Calculated properties

rev-vdW-DF2 gives the band of the rock of CH3 bonded to N (mixed with the rock of CH3 bonded to C; the lower in wavenumber of 2 such; 3 modes per cell) at the reacting site before the step O-H* + (O)2Hf(NEtMe)2* → (O)3Hf(NEtMe)* + HNEtMe (earlier: Hf(NEtMe)4 binds at O-H and loses NEtMe as HNEtMe, then the grafted group loses NEtMe as HNEtMe to another O-H) on a-SiO2 terminated by OH at an areal density of 4.1 nm⁻² (A_cell = 1.5 nm²) (remark: such values missed their lab check in r2SCAN+rVV10; one small patch, and a learned potential made the glass) a harmonic freq. (intensity-weighted avg.) of 1078 cm-1.